HSE06 hybrid DFT run on Bi3SbTe6 [R-3m], interstitial Ta, an ordered alloy, with the pure elements as reservoirs (remark: a lower state may be missing; a hybrid suits this metal reservoir poorly; not checked against measurements) finished: formation energy with the Fermi level at midgap = 1.45 eV, favored charge state for the Fermi level at the gap center = 3 e, formation energy in the +3 charge state with the Fermi level at the valence band maximum = 0.37 eV, formation energy in the +2 charge state with the Fermi level at the valence band maximum = 0.80 eV, formation energy in the +1 charge state with the Fermi level at the valence band maximum = 1.24 eV
r2SCAN meta-GGA run on GaAs, Se_As–V_As complex, total spin moment of 0 μB in the 0 charge state and 1 μB in the -1 charge state (remark: one charge is never the lowest (negative U); the same atoms are lower as another defect; it has rearranged away from the named sites; from an extrapolated curve; such values missed their lab check) finished: E(q = 0, R_eq of q = -1) − E(q = 0, R_eq of q = 0) = 0.27 eV
DFT (PBEsol) run on 8-formula-unit BaZrO₃ perovskite supercell with 1 Si substituted for Zr, σ = 0, SG P1, a_pc ≤ b_pc ≤ c_pc, single-domain, T = 0 K, constant strain (remark: not checked against measurements; functionals disagree on how polar it is; seems to include a switch that may be irreversible; the cell is polar, so this may be a frozen ferroelectric's response; its symmetry isn't settled) finished: dielectric constant along a between fields of ±1 MV/cm = 92.7, induced polarization P_ind (1 MV/cm, E ∥ a, stiffer sense) = 4.92 μC/cm2, capacitive energy density at an a-axis electric field of 1 MV/cm with the stiffer polarity = 2.24 J/cm³, induced polarization along the a axis at 1 MV/cm for the softer field polarity = 11.31 μC/cm2, ESD at 1 MV/cm along a (softer bias polarity) = 2.08 J/cm³
r2SCAN+rVV10 run on monolayer NbOFCl (NbOI₂ type, ordered Cl/F bridges, metals paired across the chlorine bridges), optimized from a polar starting geometry (remark: this method missed its lab check; another form is lower than the polar one) finished: polar displacement of the metal sublattice along the M–O chain axis = 0.104 Å
transition-state theory on RPBE//r2SCAN+rVV10 run on OH-terminated anatase TiO₂(001) with 4.7 terminal OH groups per nm², reaction OH* + H2S → SH* + H2O (surface group's replacement), 1.28 nm² surface cell (remark: not checked against measurements) finished: log10 of the gas-surface reaction rate in s⁻¹ per free site at a reactant gas pressure of 1 Torr and 100 °C = -13.5, log10 of the gas-surface reaction rate in s⁻¹ per free site at a reactant gas pressure of 1 Torr and 200 °C = -10.2, log10 of the gas-surface reaction rate in s⁻¹ per free site at a reactant gas pressure of 1 Torr and 300 °C = -8.0, log10 of the gas-surface reaction rate in s⁻¹ per free site at a reactant gas pressure of 1 Torr and 400 °C = -6.5
rev-vdW-DF2 run on clean Rh(111), band of the C-H stretch of CH bonded to two C and Rh (the higher in wavenumber of 2 such; 4 modes per cell) at the reacting site before the step C5H5* + H* → CpH (earlier: CpH dissociates at a bond to H), cell area 1.0 nm² (remark: not checked against measurements) finished: IR intensity per cell with the field normal to the surface = 0.4 km/mol
rev-vdW-DF2 run on CH₃CH₂O/Ru(0001) precovered with dmpd at a density of 1.3 nm⁻², 1.59 nm² cell, dmpd: 2,4-dimethylpentadienyl (remark: this method missed its lab check on clean surfaces) finished: formation energy E_f with respect to gaseous CH₄, H₂O and H₂ = 0.88 eV
r2SCAN meta-GGA run on diffusion of the pair of substitutional Sn and a vacancy on Si sites along the (211) twin boundary in C11b MoSi2 (remark: not checked against measurements) finished: [12̄0] migration barrier = 2.17 eV, [215̄] migration barrier = 2.17 eV, lowest-direction migration energy relative to bulk = 1.31 eV
r2SCAN meta-GGA run on TiSi2 [Cmcm], P migration by the interstitial mechanism, at rest P takes a site of Si and pushes that atom out, at the highest saddle for diffusion in three dimensions, P next to 5 Si and 4 Ti, host Si displaced off the lattice sites finished: q_Bader(P) = -1.74 e, P Bader volume = 16.8 Å³
HSE06 + one-dimensional multiphonon theory run on 4H-SiC [P6₃mc, no. 186], Mg_Si–Mg_Si complex, hexagonal and quasi-cubic Si sites, net spin 2 μB at charge 0 and 3 μB at charge -1, metastable configuration at charge -1 (remark: the spin is unsure; may be a broken-symmetry spin state; from an extrapolated curve; near or past the s-wave limit, so it only shows fast capture; depends on where the coupling is taken; such values missed their lab check badly, and real capture can be far faster) finished: hole capture cross section by direct multiphonon emission at room temperature for the defect in charge state -1 = 1.9e-14 cm², hole capture cross section by direct multiphonon emission at 150 K for the defect in charge state -1 = 3.1e-14 cm², hole capture cross section by direct multiphonon emission at 450 K for the defect in charge state -1 = 1.6e-14 cm², hole capture coefficient C_p at room temperature by direct multiphonon capture, initial charge state -1 = 1.7e-07 cm³/s, apparent activation energy E_σ for hole capture at charge -1, from the cross-section near 300 K = -0.01 eV
PBEsol ΔSCF on r2SCAN+rVV10 geometries run on α-cristobalite SiO2(101) with 4.9 single silanols per nm², Si atom (in C4H12NOSi; bonded to H, O and N, and to O of the surface) of the adsorbed product of the step O-SiH2(NHtBu)* + OH → O-SiH(NHtBu)(OH)* + H (earlier: SiH2(NHtBu)2 binds at O-H and loses NHtBu as tBuNH2), coverage 0.61 per nm² (remark: not checked against measurements; the product may have lower forms) finished: core-level Si 2p3/2 binding-energy shift (relative to Si bonded to 2 H and 2 N in gaseous SiH2(NHtBu)2) = 1.33 eV
transition-state theory on r2SCAN+rVV10 run on a-HfAl₂O₅, reaction Al-O + H2 → Al-H + H-O of one molecule with one Al-O bond, single reaction site picked for a low TS: breaking bond 1.66 Å, first shell of attacked Al 4 O, first shell of leaving O 2 Al, angle at leaving atom 139° (remark: not checked against measurements; a learned potential made the glass; other bonds change too; the search is unsure in glasses with a metal; the attacked bond doesn't fully break; no tunnelling or back reaction) finished: log10 of the rate constant in s⁻¹ from the pre-reaction complex at 400 °C = 6.2, base-10 logarithm of the per-bond reaction rate in s⁻¹ under equilibrium with the gas phase (p = 1 bar, T = 400 °C) = -4.8, log10 of the rate constant in s⁻¹ from the pre-reaction complex at 900 °C = 8.7, base-10 logarithm of the per-bond reaction rate in s⁻¹ under equilibrium with the gas phase (p = 1 bar, T = 900 °C) = -0.2
ωB97M-V/SMD//B3LYP-D4 run on cleavage of the Si–N bond by aqueous HF₂⁻ in the Si(NH₂)₃-NHBH₂ cluster model of SiBN, associative attack at 1 molar etchant, with 3 more water molecules included explicitly (remark: this method missed its lab check; the change with temperature is unreliable; probably overstates the barrier, as another protonated group would leave first; ωB97M-V's Si-N barriers are far below those from measured etch rates) finished: Gibbs free energy barrier at 80 °C (largest rise from the reactants or any preceding minimum, including off-path minima) = 79.9 kJ mol⁻¹, log10 of the reaction rate per bond in 1/s from the Eyring equation at 80 °C with 1 M etchant = 1.1
ωB97M-V//r2SCAN+rVV10 with a CCSD(T) cluster correction run on β-Si₃N₄(0001) terminated with 6.0 NH₂/nm² and 6.0 NH/nm², etch step (*N)2(*NH)Si(NH2) + HF(g) → (*N)(*NH)SiF(NH2) + *NH (HF breaking the Si-N back bond (to *N)), 1.50 nm² surface cell (remark: not checked against measurements) finished: product energy with respect to the separated reactants = 0.04 eV
LAK on r2SCAN geometries run on GaAlAs2 (P-4m2) with Zn on 6.25% of the Ga sites (6.8×10²⁰ cm⁻³), ordered alloy, periodic array of neutral dopants, at the undoped r2SCAN lattice, no spin-orbit coupling (remark: not checked against measurements) finished: E_c(Γ) − E_CBM in the undoped host = 0.143 eV, doping-induced shift of the Γ valley relative to the conduction band edge = 0.019 eV, energy of the electron valley a fraction 0.94 from Γ toward M, referenced to the CBM, undoped host = 0.248 eV, doping-induced change in the energy of the electron valley at 0.94 along the Γ→M line above the conduction band edge = 0.002 eV
r2SCAN+rVV10 run on H-terminated Ge(100)-(2×1) (one H per dimer atom), band of the C-H stretch of CH2 bonded to C and N (the lower in wavenumber of 2 such; one mode per cell) at the reacting site after the step Ge-H* + Hf(NEtMe)4 → Ge-NEtMe* + HfH(NEtMe)3, cell area 1.3 nm² (remark: the product may have lower forms) finished: harmonic frequency = 2886 1/cm, anharmonic vibrational frequency in the Morse approximation = 2751 1/cm, harmonic frequency with H replaced by D = 2106 1/cm
DD-PBE0 on r2SCAN+rVV10 geometries run on In-doped SrHfO₃ perovskite with 1 In on Hf sites and 1 interstitial hydrogen per 8 f.u., most stable of the configurations tested, unstressed, P1 space group (remark: not checked against measurements) finished: theoretical VBM–CBM gap = 6.15 eV
HSE06 hybrid DFT run on tetragonal SrTiO3 [I4/mcm], Pt on Ti's site, charge -1, spin 1/2, about C1 symmetry, nucleus: Pt with 6 O at 2.00 to 2.17 Å, part of the defect and with the most spin (remark: transition-metal guests' couplings missed their lab check; much of the isotropic part may be the PAW potential's error; some of the distortion may be the host's own; the orbital term is left out, and may be large) finished: average of the three principal values of the ¹⁹⁵Pt hyperfine tensor = -163 MHz
r2SCAN on HSE06 geometries run on AlN, Mg_Al–Ti_Al complex, charge +1, spin 1/2, about Cs symmetry, nucleus: Mg with 4 N at 1.98 to 2.21 Å, part of the defect, 2.21 Å from the atom with the most spin finished: magnesium-25 quadrupole coupling constant eQV_zz/h = 17.6 MHz, N↑ − N↓ in the atom's Voronoi cell = 0.023 electrons
PBEsol ΔSCF on r2SCAN+rVV10 geometries run on hydroxylated monoclinic HfO2(-111), with 2.3 terminal OH, 2.3 bridging OH and 2.3 H2O per nm², surface Hf atom (bonded to 6 O; 2.3 Å below the adsorbate-free surface's top heavy atom) beside intact adsorbed Hf(NEtMe)4, coverage 0.76 per nm² (remark: its lab check passed, but had no case like this; its calibration, in a metal, may not carry over; at best metastable, as a reacted form is lower; a bond of the surface opens; less sure for a transition metal in a compound) finished: Hf 4f7/2 binding energy (referenced to the vacuum level of the adsorbate-free surface, calibrated to one measured line) = 20.54 eV
rev-vdW-DF2 run on atomic F on the N-terminated ε-TaN(10-11) surface, least strongly bound atom of the F adlayer (9.5 nm⁻², 8 per cell), lowest-energy site, other adatoms remaining on the surface finished: lowest of the three vibrational frequencies of F (host atoms fixed) = 202 1/cm, ν_mid(F) (middle of 3 modes, fixed host) = 308 1/cm, wavenumber ν̃ of the highest of three localised fluorine vibrations in a static lattice = 412 1/cm
HSE06 hybrid DFT run on ordered Hf₀.₅Zr₀.₅O₂ [Pc, no. 7], La_Hf–Ta_Hf complex, polar orthorhombic phase, Hf and Zr in alternate (001) planes, charge -1, spin 1/2, about C1 symmetry, nucleus: Ta with 7 O at 1.97 to 2.32 Å, part of the defect and with the most spin (remark: transition-metal guests' couplings missed their lab check; much of the isotropic part may be the PAW potential's error; the PAW potential made test molecules' isotropic parts too large; the orbital term is left out, and may be large; the isotropic part lacks core polarization; in a test radical the isotropic part was over 25% off the all-electron value) finished: A(¹⁸¹Ta) principal component (smallest in magnitude) = -332 MHz, tantalum-181 hyperfine A-tensor principal value of intermediate magnitude = -393 MHz, principal ¹⁸¹Ta hyperfine coupling constant (largest in magnitude) = -584 MHz
RPBE on r2SCAN geometries run on NbC [Fm3̄m, no. 225], Mn_Nb defect finished: local magnetic moment on Mn = 2.86 Bohr magnetons
ωB97X-D3(BJ) run on vapor-phase SiF₂ insertion into a bond of RuF₅ producing Ru(SiF₃)F₄ (remark: a species has a lower, rearranged form) finished: Hirshfeld (stockholder) charge of ruthenium in the product = 0.78 e, Hirshfeld (stockholder) charge of silicon in the product = 0.57 e
HSE06+D3(BJ) run on Mo substituting for Si near the interface of amorphous SiO₂ on single-layer MoS₂, 3.1 Å into the amorphous SiO2 from interface 2, at a site bonded to 4 O, Fermi level at the VBM of monolayer MoS2, against bcc Mo and Si (remark: one site in one model; includes a wider rearrangement of the stack; a hybrid's energy for a metal is a doubtful reference; not checked against measurements) finished: defect formation energy in charge state 0 = 4.28 eV
r2SCAN with half a core hole run on amorphous InGaZnO4 of low density (5.53 g/cm³), O atom (neighbours Ga at 1.84 Å (which has 4 O), Zn at 1.89 Å (4 O), Zn at 1.95 Å (4 O)), defect-free, quenched sample 8, 1 eV broadening, energy scale calibrated to ZnO's measured peak (remark: not checked against measurements; a learned potential made the glass) finished: absorption cross-section at the only O K-edge peak = 1.38 Mb
PBE0-D3(BJ)//ωB97X-D3(BJ) run on formation of Hf(N(CH₃)₂)(CH₃O)₃ and SiH₃OCH₃ from Hf(CH₃O)₄ and SiH₃N(CH₃)₂ by gas-phase ligand exchange (remark: not checked against measurements) finished: enthalpy of reaction at 298 K = 31.7 kJ mol⁻¹
HSE06 hybrid DFT run on an O vacancy with added S near the interface of amorphous HfO2 on amorphous In2O3, 0.0 Å into the amorphous HfO2 from interface 1 (remark: one site in one model) finished: integrated spin density in charge state +2 = 0.00 Bohr magnetons, d_min of the S atom (bond to O, q = +2) = 1.673 Å, intrinsic atomic orbital (IAO) partial charge of S in charge state +2 = 0.19 e
rev-vdW-DF2 run on NiCl₂* → NiCl* + Cl* step on NiSi₂(111) with Si termination and 8.7 Cl per nm² preadsorbed, surface cell area 1.15 nm² (remark: this method puts whole depositions too far uphill; the surface itself rearranges; the layer rearranges into a higher form than its reference, and a lower one may exist) finished: ΔE_r (each adsorbed species calculated separately) = -0.42 eV
r2SCAN + harmonic transition-state theory run on a regular N atom near the interface of nitrided SiO2 on the polar faces of 4H-SiC, 1.0 Å into the 4H-SiC from interface 2, the C face, (000-1), of 4H-SiC against nitrided SiO2, total charge +1, reaction: H in a bond of the channel → H on the interface's N (remark: one path at one site in one model; only H's modes are counted; no tunnelling; not checked against measurements) finished: reverse H/D kinetic isotope effect at 125 °C = 4.5, reverse H/D kinetic isotope effect at 400 °C = 2.5
HSE06 ΔSCF on r2SCAN geometries run on GaN, Ge_Ga–Zn_Ga complex, charge 0, atom: N with 1 Ge at 1.85 Å, 2 Ga at 1.95 to 1.96 Å and 1 Zn at 2.07 Å, 1.8 Å from the defect (remark: such values missed their lab check) finished: N 1s XPS chemical shift relative to the defect-free host = 0.13 eV
HSE06 on r2SCAN+rVV10 geometries run on La-Ta co-doped m-Hf₀.₅Zr₀.₅O₂ (P21/c), 6.25 cat% La and 6.25 cat% Ta, epitaxially strained to the (001) plane of the polar phase at -2% biaxial strain, in its own lowest-energy orientation, single Hf₁₄Zr₁₄La₂Ta₂O₆₄ SQS (remark: not checked against measurements) finished: highest occupied level relative to that of the polar Pca2_1 film, aligned at the anions = -0.08 eV, anion-aligned conduction band edge, with the polar Pca21 film's conduction band edge as zero = -0.18 eV